Simulation summary

* Zn_n cluster (n = 6) on a clean wurtzite ZnO(10-10) slab, most favorable lying-down configuration: r²SCAN+rVV10 shortest Zn-Zn distance within the cluster 2.42 Å, shortest distance to a surface O atom 1.96 Å, net Bader charge on the cluster 1.55 e, net Hirshfeld spin moment on the cluster 0.0 μB, adhesion energy against the free cluster frozen in this shape (positive if bound) 6.30 eV
* Zn_3 on clean RuO2(110), most favorable lying-down configuration: PBEsol (remark: the slab's magnetism may be an artefact) shortest Zn-Zn distance within the cluster 2.46 Å, shortest distance to a surface O atom 1.88 Å, net Bader charge on the cluster 1.65 e, net Hirshfeld spin moment on the cluster 0.0 μB, adhesion energy against the free cluster frozen in this shape (positive if bound) 4.72 eV